AlSnF5 in Immm by r2SCAN -> mean atoms-in-molecules (AIM) charge on Al 2.65 e, mean atoms-in-molecules (AIM) charge on Sn 1.72 e, mean atoms-in-molecules (AIM) charge on F -0.87 e
La2MnPd3Sn4 in #115 by r2SCAN -> mean atoms-in-molecules (AIM) charge on La 1.58 e, mean atoms-in-molecules (AIM) charge on Mn 0.43 e, mean atoms-in-molecules (AIM) charge on Pd -0.99 e, mean atoms-in-molecules (AIM) charge on Sn -0.15 e
Hf2NbB2 in P4/mbm by r2SCAN -> mean atoms-in-molecules (AIM) charge on Hf 1.40 e, mean atoms-in-molecules (AIM) charge on Nb 0.20 e, mean atoms-in-molecules (AIM) charge on B -1.50 e
Ti2IrPdCu2Ga2 in #115 by r2SCAN -> mean atoms-in-molecules (AIM) charge on Ti 1.46 e, mean atoms-in-molecules (AIM) charge on Ir -1.67 e, mean atoms-in-molecules (AIM) charge on Pd -1.17 e, mean atoms-in-molecules (AIM) charge on Cu -0.26 e, mean atoms-in-molecules (AIM) charge on Ga 0.22 e
Sr6RhRu2O12 in #12 by r2SCAN -> mean atoms-in-molecules (AIM) charge on Sr 1.60 e, mean atoms-in-molecules (AIM) charge on Rh 1.46 e, mean atoms-in-molecules (AIM) charge on Ru 1.93 e, mean atoms-in-molecules (AIM) charge on O -1.24 e
Ti3Zn3N in #227 by r2SCAN -> mean atoms-in-molecules (AIM) charge on Ti 1.31 e, mean atoms-in-molecules (AIM) charge on Zn -0.67 e, mean atoms-in-molecules (AIM) charge on N -1.94 e
NaV5Te8 in #8 by r2SCAN+rVV10 -> mean atoms-in-molecules (AIM) charge on Na 0.88 e, mean atoms-in-molecules (AIM) charge on V 1.14 e, mean atoms-in-molecules (AIM) charge on Te -0.82 e
Ni2RhSb in #12 by r2SCAN -> mean atoms-in-molecules (AIM) charge on Ni 0.00 e, mean atoms-in-molecules (AIM) charge on Rh -0.44 e, mean atoms-in-molecules (AIM) charge on Sb 0.44 e
SmCdTl in P63/mmc by r2SCAN -> mean atoms-in-molecules (AIM) charge on Sm 1.36 e, mean atoms-in-molecules (AIM) charge on Cd -0.34 e, mean atoms-in-molecules (AIM) charge on Tl -1.02 e
CaZr4N5 in #71 by r2SCAN -> mean atoms-in-molecules (AIM) charge on Ca 1.37 e, mean atoms-in-molecules (AIM) charge on Zr 2.07 e, mean atoms-in-molecules (AIM) charge on N -1.93 e
Cr5Rh6Zn in Immm by r2SCAN -> mean atoms-in-molecules (AIM) charge on Cr 0.85 e, mean atoms-in-molecules (AIM) charge on Rh -0.75 e, mean atoms-in-molecules (AIM) charge on Zn 0.29 e
Cs3Rb3CdI8 in #166 by r2SCAN+rVV10 -> mean atoms-in-molecules (AIM) charge on Cs 0.82 e, mean atoms-in-molecules (AIM) charge on Rb 0.83 e, mean atoms-in-molecules (AIM) charge on Cd 0.94 e, mean atoms-in-molecules (AIM) charge on I -0.74 e